{"formula": "GdY3V4O16", "sg": "C222", "xc": "r²SCAN", "me* along a [m_e]": 1.0, "effective electron mass in the b direction [m_e]": 1.4, "electron effective mass along c [m_e]": 1.4}
{"formula": "CaYAsS", "sg": "R3m", "xc": "r²SCAN", "electron effective mass in the ab plane [m_e]": 0.32, "electron effective mass along c [m_e]": 0.33}
{"formula": "hexagonal palladium dioxide (PdO2)", "sg": "P6_3mc, no. 186", "xc": "r2SCAN+rVV10", "electron effective mass in the ab plane [m_e]": 0.79, "electron effective mass along c [m_e]": 0.97}
{"formula": "monoclinic Pr2Br5", "sg": "P2_1/m, no. 11", "xc": "r2SCAN+rVV10", "effective electron mass in the b direction [m_e]": 0.84, "me* (6° from [10−1]) [m_e]": 3.1, "me* (23° from [101]) [m_e]": 19}
{"formula": "triclinic Cs7Ca4N45", "sg": "P-1, no. 2", "xc": "r²SCAN", "electron effective mass at 7° from the normal to the ac plane [m_e]": 3.3, "effective electron mass at 18° to the a direction [m_e]": 5.4, "me* (11° from [101]) [m_e]": 11}
{"formula": "tetragonal AlZn2CuS4", "sg": "I-42m, no. 121", "xc": "r²SCAN", "electron effective mass in the ab plane [m_e]": 0.23, "electron effective mass along c [m_e]": 0.23}
{"formula": "Mo3Te2Se4", "sg": "P-6m2", "xc": "r2SCAN+rVV10", "electron effective mass in the ab plane [m_e]": 0.50}
{"formula": "monoclinic VHfO4", "sg": "P2/c, no. 13", "xc": "r2SCAN+U", "electron effective mass along c [m_e]": 3.8, "effective electron mass in the b direction [m_e]": 3.8}
{"formula": "monoclinic Fe2MnCsBr8", "sg": "Cm, no. 8", "xc": "r2SCAN+U+rVV10", "effective electron mass in the b direction [m_e]": 2.7, "me* along a [m_e]": 16}
{"formula": "Na2Ce2USe6", "sg": "C2/m", "xc": "r2SCAN+rVV10", "effective electron mass at 3° to the a direction [m_e]": 6.5, "effective electron mass in the b direction [m_e]": 12, "effective electron mass at 3° to the ab-plane normal [m_e]": 30}
{"formula": "LiCa3SbO6", "sg": "R-3c", "xc": "r²SCAN", "electron effective mass in the ab plane [m_e]": 0.47, "electron effective mass along c [m_e]": 0.47}
{"formula": "monoclinic Sn2Pd2TiHf", "sg": "Pm, no. 6", "xc": "r²SCAN", "electron effective mass perpendicular to the ab plane [m_e]": 0.73, "effective electron mass in the b direction [m_e]": 0.86, "me* along a [m_e]": 0.86}